DFT results

Within r²SCAN+U, Mn2NaRb3O8 (#164) is found to have a manganese site moment of 0.81 μ_B.
Na5EuNbP4 (Cc) was studied in DFT-r2SCAN, where its europium site moment equals 6.78 μ_B and its niobium site moment equals 0.06 μ_B.
Within DFT-r2SCAN, RuEu6O12 (#148) is found to have a europium site moment of 5.90 μ_B and a ruthenium site moment of 1.57 μ_B.
Within DFT-r2SCAN, In2Rh3Nb2 (#166) is found to have a niobium site moment of 0.20 μ_B.
Bi3SnTi12 (#47) was studied in DFT-r2SCAN, where its tin site moment equals -0.06 μ_B.
Rb3CePa2Te6 (C2/m) was studied in r²SCAN+rVV10, where its cerium site moment equals 1.21 μ_B and its protactinium site moment equals 1.50 μ_B.
Within DFT-r2SCAN, Rh2IrPt6 (P-1) is found to have a rhodium site moment of 0.94 μ_B and an iridium site moment of 0.56 μ_B.
Within DFT-r2SCAN, Ga4Pt3NiCa2 (#115) is found to have a nickel site moment of 0.31 μ_B.